DFT results

DFT-r2SCAN predicts that Ru incorporated on the In sublattice in ordered In0.25Al0.75P (P-43m, no. 215) (chemically ordered alloy) has a closest ruthenium–phosphorus distance, charge state -2 of 2.35 Å and a distance of the Ru atom from the lattice site, charge -2 of 0.00 Å.